According to HSE06, Re substituting for Hg in Cu2HgSiS4 [Pmn21] (1 in 4) has a substitution energy of 3.2 eV.

At the r2SCAN+rVV10 level, a 2D form of NiCl2 [P63mc] (3 layers) shows a cleavage energy of 0.2 J/m².

According to PBEsol, a neutral copper-on-rhodium antisite defect (Cu(Rh)) (site 1 of 2) in CuRh3 [I4/mmm] (32-atom cell) has a density of states within about 0.4 eV of the Fermi level of 1.231 states/eV per atom.

At the PBEsol level, the GaIrCaBa(11-20) surface [R3m] (8.6 Å film) shows a work function of 2.9 eV.